crystal & system & functional & remark & base-10 logarithm of the limiting high-pressure rate constant k∞ in cm³ molecule⁻¹ s⁻¹ at 100 °C & base-10 logarithm of the limiting high-pressure rate constant k∞ in cm³ molecule⁻¹ s⁻¹ at 200 °C & base-10 logarithm of the limiting high-pressure rate constant k∞ in cm³ molecule⁻¹ s⁻¹ at 300 °C & base-10 logarithm of the limiting high-pressure rate constant k∞ in cm³ molecule⁻¹ s⁻¹ at 400 °C \\
\hline
gas-phase ligand exchange TaCp(CO)4 + AlCl3 → TaCl(CO)4 + AlCpCl2 & - & transition-state theory with Eckart tunneling on PW6B95-D3(BJ)//ωB97X-D3(BJ) & not checked against measurements & -28.3 & -24.1 & -21.7 & -20.6 \\
the gas-phase silylation Al(N(CH3)2)3 + Si2H6 → Al(N(CH3)2)2(SiH3) + SiH3N(CH3)2 & - & transition-state theory with Eckart tunneling on PW6B95-D3(BJ)//ωB97X-D3(BJ) & not checked against measurements & -21.5 & -20.2 & -19.3 & -18.6 \\
gas-phase reaction Hf(N(CH3)2)3Cp + SiH(NH2)3 → HfH(N(CH3)2)3 + Si(NH2)3(cyclo[CHCHCHCHCH]) & second reactant: a molecular model of a hydride on nitride; surface modeled: silicon nitride & transition-state theory with Eckart tunneling on r2SCAN-D4//ωB97X-D3(BJ) & not checked against measurements; another of the model's groups binds in the highest saddle, which may lie too low & -34.1 & -30.6 & -28.2 & -26.5 \\
abstraction (EtCp)Rh(CO)2 + CH3 → Rh(cyclo[C(CHCH3)CHCHCHCH])(CO)2 + CH4 in the gas phase & - & transition-state theory with Eckart tunneling on PBE0-D3(BJ)//ωB97X-D3(BJ) & not checked against measurements & -15.8 & -15.3 & -15.0 & -14.6 \\
gas-phase reaction HfCl2F2 + HF → HfClF3 + HCl & - & transition-state theory with Eckart tunneling on CCSD(T)//ωB97X-D3(BJ) & the same calculation in ωB97M-V missed its lab check on rates; overstated, as the saddle lies below the reactants; its basis overbinds saddles with such heavy atoms, so the barrier is probably too low & -12.6 & -12.6 & -12.7 & -12.7 \\
BBr3 + SiH(CH3)3 → BHBr2 + SiBr(CH3)3 (gas-phase ligand exchange) & - & transition-state theory with Eckart tunneling on ωB97M-V//ωB97X-D3(BJ) & not checked against measurements & -20.6 & -19.4 & -18.5 & -17.9 \\
the gas-phase protolysis TiCl4 + CH3SH → Ti(CH3S)Cl3 + HCl & - & transition-state theory with Eckart tunneling on CCSD(T)//ωB97X-D3(BJ) & the same calculation in ωB97M-V missed its lab check on rates; its basis overbinds saddles with such heavy atoms, so the barrier is probably too low & -25.1 & -22.7 & -21.1 & -19.9 \\
the gas-phase ligand exchange Al(CH3)2Cl + GeH4 → AlH(CH3)Cl + GeH3CH3 & - & transition-state theory with Eckart tunneling on CCSD(T)//ωB97X-D3(BJ) & not checked against measurements; its basis overbinds saddles with such heavy atoms, so the barrier is probably too low & -31.7 & -27.9 & -25.4 & -23.6 \\
gas-phase protolysis TiCpCl3 + HCOOH → Ti(HCOO)Cl3 + CpH & - & transition-state theory with Eckart tunneling on ωB97M-V//ωB97X-D3(BJ) & this method missed its lab check on rates & -34.4 & -30.5 & -27.9 & -26.0 \\
gas-phase ligand exchange Rh(CH2CHCH2)3 + Al(N(CH3)2)3 → Rh(CH2CHCH2)2(N(CH3)2) + Al(CH2CHCH2)(N(CH3)2)2 & - & transition-state theory with Eckart tunneling on r2SCAN-D4//ωB97X-D3(BJ) & not checked against measurements; in ωB97M-V at 300 °C it's limited by the products' separation, so only an upper bound & -27.6 & -23.4 & -21.0 & -20.0 \\
gas-phase reaction SiClI3 + HI → SiI4 + HCl & - & transition-state theory with Eckart tunneling on PW6B95-D3(BJ)//ωB97X-D3(BJ) & the same calculation in ωB97M-V missed its lab check on rates & -36.8 & -31.9 & -28.6 & -26.3 \\
gas-phase reaction SiH2IN(CH3)2 + HI → SiHI2N(CH3)2 + H2 & - & transition-state theory with Eckart tunneling on CCSD(T)//ωB97X-D3(BJ) & the same calculation in ωB97M-V missed its lab check on rates; its basis overbinds saddles with such heavy atoms, so the barrier is probably too low & -32.4 & -28.3 & -25.6 & -23.6 \\
gas-phase reaction between RuCl2(CO)3 and SiF2 yielding the insertion product Ru(SiClF2)Cl(CO)3 & - & transition-state theory with Eckart tunneling on ωB97M-V//ωB97X-D3(BJ) (ωB97X-V for some structures) & this method missed its lab check on rates; in ωB97M-V at 300 °C it's limited by collisions, so only an upper bound; part of the path wasn't followed, so the barrier may be higher; overstated, as the saddle lies below the reactants; may be far slower at low pressure & -9.5 & -9.5 & -9.4 & -9.4 \\
the gas-phase ligand exchange HfI4 + SiH(CH3)3 → HfHI3 + SiI(CH3)3 & - & transition-state theory with Eckart tunneling on PBE0-D3(BJ)//ωB97X-D3(BJ) & not checked against measurements & -26.4 & -24.0 & -22.4 & -21.2 \\
the gas-phase protolysis W(OH)2F4 + H2O → W(OH)3F3 + HF & - & transition-state theory with Eckart tunneling on ωB97M-V//ωB97X-D3(BJ) & this method missed its lab check on rates & -23.0 & -21.3 & -20.2 & -19.5 \\
SiHCl2CH3 + Al(CH3)3 → SiCl2(CH3)2 + AlH(CH3)2 (gas-phase ligand exchange) & - & transition-state theory with Eckart tunneling on ωB97M-V//ωB97X-D3(BJ) & not checked against measurements & -28.2 & -25.6 & -23.8 & -22.6 \\
F + Ta(CH3O)5 → HF + Ta(CH3O)4(HCHO) (abstraction, gas phase) & - & transition-state theory with Eckart tunneling on PW6B95-D3(BJ)//ωB97X-D3(BJ) & not checked against measurements; in ωB97M-V at 300 °C it's limited by collisions, so only an upper bound; overstated, as the saddle lies below the reactants & -9.3 & -9.2 & -9.2 & -9.2 \\
RuOF4 + TiCl4 → RuOClF3 + TiCl3F (gas-phase ligand exchange) & - & transition-state theory with Eckart tunneling on ωB97M-V//ωB97X-D3(BJ) & not checked against measurements & -16.3 & -15.9 & -15.6 & -15.4 \\
gas-phase protolysis MoH2(EtCp)2 + HCOOH → MoH2(EtCp)(HCOO) + EtCpH & EtCpH: 1-ethylcyclopentadiene & transition-state theory with Eckart tunneling on ωB97M-V//ωB97X-D3(BJ) & this method missed its lab check on rates & -35.1 & -30.9 & -28.1 & -26.2 \\
gas-phase protolysis of the aluminum complex Al(CH3CH(CH3)O)(CH3)2 by CH3SH to give Al(CH3CH(CH3)O)(CH3S)(CH3) + CH4 & - & transition-state theory with Eckart tunneling on r2SCAN-D4//ωB97X-D3(BJ) & the same calculation in ωB97M-V missed its lab check on rates & -16.1 & -16.0 & -15.8 & -15.7 \\
the gas-phase ligand exchange ReF6 + TiCl4 → ReClF5 + TiCl3F & - & transition-state theory with Eckart tunneling on r2SCAN-D4//ωB97X-D3(BJ) & not checked against measurements; strong spin-orbit coupling is left out & -22.5 & -20.9 & -19.9 & -19.2 \\
gas-phase oxidative addition Rh(C2H4)2(acac) + N2H4 → Rh(C2H4)2(acac)(NH2)2 & acac: acetylacetonate & transition-state theory with Eckart tunneling on r2SCAN-D4//ωB97X-D3(BJ) & the same calculation in ωB97M-V missed its lab check on rates; spin-contaminated; may be far slower at low pressure & -35.8 & -31.2 & -28.2 & -26.0 \\
gas-phase addition W((CH3)3CN)2(N(CH3)2)2 + H2 → WH((CH3)3CNH)((CH3)3CN)(N(CH3)2)2 & - & transition-state theory with Eckart tunneling on r2SCAN-D4//ωB97X-D3(BJ) & not checked against measurements; may be far slower at low pressure & -30.7 & -27.1 & -24.6 & -22.8 \\
gas-phase reaction SiCl(OH)3 + H2O → Si(OH)4 + HCl & - & transition-state theory with Eckart tunneling on r2SCAN-D4//ωB97X-D3(BJ) & the same calculation in ωB97M-V missed its lab check on rates; part of the path wasn't followed, so the barrier may be higher & -21.1 & -19.6 & -18.7 & -18.0 \\